DFT results

Within DFT (PBE), the (010) surface of AlNbO4 [Cmmm] (6.6 Å film) is found to have a mean distance to the nearest neighbour of 1.893 Å, a distance between the film's outermost nuclei of 6.071 Å and a shortest distance between two atoms of 1.827 Å.